* Ba2SrCa (F-43m): MACE-MPA-0 (machine-learned potential) (remark: without LO-TO splitting) highest phonon wavenumber at q = 0 (without LO–TO splitting) 106 1/cm